Simulation summary

According to GGA-PBEsol, the Co3Si(010) surface in Cmcm (7.3 Å slab) has a mean distance to the nearest neighbour of 2.322 Å, a distance between the film's outermost nuclei of 5.773 Å and a shortest distance between two atoms of 2.291 Å.